At the DFT-r2SCAN level, the bcc Mo Σ13 (510)[001] symmetric tilt grain boundary containing Mn (substituting for Mo 2.2 Å from the boundary plane, one solute atom per 0.76 nm²) (remark: this method missed its lab check) shows a segregation energy ΔE_seg from a bulk Mo substitutional site (negative if bound) of -0.12 eV.